Simulation summary

## InGaAl2P4 (Cm), (010) surface plane, 9.9 Å thick
PBE results
mean nearest-neighbor separation: 2.383 Å
film thickness measured between the outermost atomic centers: 8.620 Å
minimum nearest-neighbour distance: 2.327 Å

## rock-salt LiCl (Fm-3m), neutral Li vacancy, 32-atom cell
PBEsol results
average outward relaxation of the first-neighbor shell around the defect: 0.064 Å
largest host-atom relaxation distance: 0.067 Å

## KNaSbNbO6 (F-43m)
PBE results
calculated density: 4.867 g cm⁻³
mean nearest-neighbor separation: 2.158 Å
lattice parameter along the a axis: 7.983 Å
average nearest-neighbor distance around K (CN = 12): 2.822 Å
average nearest-neighbor distance around Na (CN = 12): 2.822 Å

## Pt2Se3Te (P3m1), free-standing 2D crystal, 3-layer slab
PBE+D3(BJ) results
D(E) averaged from about 0.2 eV below to about 0.2 eV above EF: 0.275 states/eV per atom

## InGaAlBSb4 (Cm)
r2SCAN results
D(E) averaged from about 0.4 eV below to about 0.4 eV above EF: 0.076 states/eV per atom

## Sc2InAlN4 (Pmmm)
PBEsol results
remark: doubtful: it includes the strain energy of another functional's geometry
energy of mixing ΔE_mix (reference states: Sc3AlN4 and In3AlN4, both in space group Pmmm): 19.49 meV/atom

## beta-silicon carbide
CHGNet 0.3.0 (machine-learned potential) results
polycrystalline P-wave velocity: 9.364 km/s
transverse sound velocity vt of the polycrystalline aggregate: 3.736 km/s
elastic-constant Debye temperature TD: 575.7 K
lab value: longitudinal speed of sound 11.2 km/s (cubic), Debye temperature 1200 K (3C, 300 K); SiC (phase not stated): transverse speed of sound 7.43 km/s (ultrasonic)

## beta-Sn3N4 (P63/m), (0001) surface, 3.4 Å film
RPBE results
computed Eg (direct): 1.538 eV
lab value: bulk Sn3N4 (γ, spinel, Fd-3m): band gap 1.55 eV

## CaMg2Bi2 (P-3m1), (0001) surface plane, 15.2 Å thick
r2SCAN results
remark: doubtful: it includes the strain energy of another functional's geometry
surface energy σ: 0.54 J/m^2

## GaAlPSb (P3m1), (11-20) surface plane, 16.4 Å thick
PBEsol results
computed VBM–CBM gap: 0.37 eV

## Pb2HfTiO6 (Amm2), v_{Pb}^{×} defect, 30-atom host supercell, chemical potentials taken from the elemental phases
SevenNet-l3i5+D3(BJ) (machine-learned potential) results
formation energy: 4.08 eV

## CsCl-type CoFe
PBE results
largest on-site spin moment: 2.634 μB
lab value: ordered moment 2.9 μB (for Fe, ordered alloy, neutron diffraction and magnetometer)